SnPb<sub>6</sub>SSe<sub>6</sub> [Cm, no. 8], neutral Pb vacancy defect (VPb) (site 3 of 6), 42-atom cell
functional: HSE06
calculated widest band gap in the vicinity of the Fermi level: 0.685 eV
calculated HOMO-LUMO energy gap ΔE<sub>HL</sub>: 0.000 eV